Computed values

Within r2SCAN+rVV10, MoPtTe4 (space group P-6m2, no. 187) is found to have a density of states within about 0.4 eV of the Fermi level of 0.448 states/eV per atom.

Ni4GeSi3 (space group R3) was studied in revTPSS, where its density of states within about 0.4 eV of the Fermi level equals 0.381 states/eV per atom.